Computed values

| compound | symmetry | case | theory | remark | result |
|---|---|---|---|---|---|
| zircon-type ZrSiO4 | - | defect pair of fluorine on the oxygen site and a hydrogen interstitial defect, charge 0, atom: Si with 1 H at 1.45 Å, 3 O at 1.64 to 1.65 Å and 1 F at 2.12 Å, 1.5 Å from the defect | PBEsol ΔSCF on r2SCAN geometries | such values missed their lab check; the frozen core may make Si's shifts 10 to 20% too large | core-level Si 2p binding-energy shift (relative to the perfect crystal) -0.47 eV |
| amorphous SiO2/rutile SnO2(101) interface | - | Si atom (bonded to 4 O at 1.60 to 1.63 Å; 5.5 Å into the amorphous SiO2 from the interface) in a stack | r2SCAN ΔSCF on HSE06 geometries | atoms' shifts narrowly missed their lab check; one small model of the interface; the frozen core made Si's shifts 12% too large in test molecules | core-level Si 2p binding-energy shift (relative to the mean line inside the amorphous SiO2) 0.08 eV |
| structural model 3 of SiO2 on (001)-oriented Si | - | Si atom (bonded to 1 H at 1.48 Å and 3 Si at 2.32 to 2.33 Å; bonded to the added H; 2.0 Å into the Si from the interface) at a Si vacancy with added 2 H (charge 0; 3.4 Å into the Si from the interface) in a stack | PBEsol ΔSCF on HSE06 geometries | atoms' shifts narrowly missed their lab check; one small model of the interface; the frozen core made Si's shifts 12% too large in test molecules | core-level Si 2p binding-energy shift (relative to the same atom without the defect) -0.04 eV; initial-state part of the Si 2p shift (relative to the same atom without the defect) -0.22 eV; final-state (screening) part of the Si 2p shift (relative to the same atom without the defect) 0.18 eV |
| Si(001)–Si3N4 interface | - | Si atom (bonded to 1 H at 1.48 Å, 1 N at 1.80 Å and 2 Si at 2.41 to 2.47 Å; bonded to the added H; 0.5 Å into the Si from the interface) at interstitial H (charge -1; 1.0 Å into the Si from the interface) in a stack | r2SCAN ΔSCF on HSE06 geometries | atoms' shifts narrowly missed their lab check; one small model of the interface; the frozen core made Si's shifts 12% too large in test molecules | core-level Si 2p binding-energy shift (relative to the mean line inside the Si without the defect) 0.13 eV |
| nitrided SiO2 film on the polar 4H-SiC surfaces | - | Si atom (bonded to 1 H at 1.46 Å, 2 O at 1.62 to 1.65 Å and 1 N at 1.72 Å; bonded to the added H; 1.8 Å into the amorphous SiO2 from the interface at the Si face (0001) of 4H-SiC) at an O vacancy with added 2 H (charge 0; 1.3 Å into the amorphous SiO2 from the interface at the Si face (0001) of 4H-SiC) in a stack | HSE06 ΔSCF | atoms' shifts narrowly missed their lab check; one small model of the interface; the frozen core made Si's shifts 12% too large in test molecules; includes this model's interface dipole | core-level Si 2p binding-energy shift (relative to the mean line inside the 4H-SiC without the defect) 1.26 eV |
| ZrO2-on-SiO2 dielectric stack on the (001) surface of silicon | - | Si atom (bonded to 3 Si at 2.35 to 2.42 Å; 0.0 Å from the defect's centre; 0.4 Å into the Si from the Si/SiO2 interface at the channel's lower face) at a Si dangling bond (backed by three Si) (charge -1; 0.4 Å into the Si from the Si/SiO2 interface at the channel's lower face) in a stack | r2SCAN ΔSCF on HSE06 geometries | atoms' shifts narrowly missed their lab check; one small model of the interface; the frozen core made Si's shifts 12% too large in test molecules | core-level Si 2p binding-energy shift (relative to the same atom without the defect) -1.42 eV |
| zinc-blende GaSb | F-43m | Si on Sb's site next to a vacancy of Sb, charge +2, atom: Si with 4 Ga at 2.39 to 2.46 Å, part of the defect | r2SCAN ΔSCF | such values missed their lab check; one k-point can split like atoms by about 0.3 eV; the frozen core may make Si's shifts 10 to 20% too large | core-level Si 2p binding-energy shift (relative to Si on Sb's site at charge -1) 0.64 eV; initial-state part of the Si 2p shift (relative to Si on Sb's site at charge -1) 0.63 eV; final-state (screening) part of the Si 2p shift (relative to Si on Sb's site at charge -1) 0.01 eV |
| Si(001)–Al2O3 interface | - | Si atom (bonded to 4 Si at 2.35 to 2.36 Å; 5.8 Å from the defect's centre; 7.2 Å into the Si from the interface) at interstitial H (charge -1; 7.4 Å into the Si from the interface) in a stack | r2SCAN ΔSCF on HSE06 geometries | atoms' shifts narrowly missed their lab check; one small model of the interface; the frozen core made Si's shifts 12% too large in test molecules | core-level Si 2p binding-energy shift (relative to the same atom without the defect) -0.27 eV |